According to BEEF-vdW, ordered KTa0.5Nb0.5O3 (Fm-3m) has a relative energy E_rel (reference: Cm structure) of 11.86 meV per atom.